Calculated properties

At the GGA-PBE level, orthorhombic CsInSeTe (Fmmm, No. 69) shows a cell volume per atom of 38.7 Å^3/atom.